| Compound | Symmetry | Case | Theory | Remark | Nearest-neighbor N-Nb distance (charge state +1) [Å] | N dopant offset from the lattice site at q = +1 [Å] | Nearest-neighbor N-Nb distance (charge state 0) [Å] | N dopant offset from the lattice site at q = 0 [Å] | Nearest-neighbor N-Nb distance (charge state -1) [Å] | N dopant offset from the lattice site at q = -1 [Å] |
|---|---|---|---|---|---|---|---|---|---|---|
| distorted-rutile NbO₂ | No. 88 | N dopant on an O site, 16f site, 3-fold Nb coordination, ⟨d⟩ = 2.08 Å | DD-RSH-CAM | this charge state isn't settled | 1.85 | 0.04 | 1.90 | 0.19 | 1.86 | 0.05 |